Task: estimate the DFT (r2SCAN) result for the (110) surface of Ag2Al2Se3S (C2) (ending in Ag over Se, from the bulk band edges).
Answer: electron affinity 3.9 eV

Q: What does hybrid DFT (HSE06) give for the (110) surface of Cu3PSe3S (Cm) (ending in half a plane of Cu over Se, from the bulk band edges)?
A: The electron affinity is 4.0 eV.